We ran PW91 on orthorhombic LiAlHf2O6 [Pmm2] and found that its atomic volume is 12.9 Å3/atom.

We ran PBE on ScBiAl2O6 [R3] (+2% biaxial strain in the (0001) plane) and found that its a-axis lattice constant is 5.378 Å, its unit cell dimension c is 13.22 Å, its calculated density is 6.077 g cm⁻³, its average nearest-neighbor distance ⟨d_NN⟩ is 1.994 Å, its shortest center-to-vertex distance in the O coordination polyhedron is 1.908 Å and its first-shell O bond distance (max.) is 2.372 Å.

We ran PBEsol on rhombohedral PbFe2SnO6 [R3] and found that its ΔE_f is -1.34 eV per atom.

When Sc2Ti2O7 [Fd-3m] is calculated with MACE-MPA-0 (machine-learned potential) (remark: without LO-TO splitting), the maximum zone-center phonon frequency (no LO-TO splitting) is 795 cm-1.

We ran PBE on trigonal GaAlP2 [P3m1] (-0.8% uniaxial deformation along [0001]) and found that its lowest ω_opt(Γ) (< 0 if imaginary) is 89.71 cm-1.

We ran PET-OMAD-S (machine-learned potential) on half-Heusler ZrCoBi (-0.75% uniaxial deformation along [110]) (remark: without LO-TO splitting) and found that its maximum zone-center phonon frequency (no LO-TO splitting) is 224 cm-1.

When monoclinic Hf2TiGeO8 [P2/m] is calculated with PBEsol, the calculated density is 7.527 g cm⁻³, the average nearest-neighbor distance ⟨d_NN⟩ is 1.957 Å, the a-axis lattice constant is 4.665 Å, the b is 3.069 Å, the unit cell dimension c is 9.333 Å and the β (conventional cell) is 90.86 deg.

When a sheet of As2Te3 (-0.8% biaxial strain in its plane) is calculated with PBE0@PBE, the calculated smallest direct gap is 1.790 eV.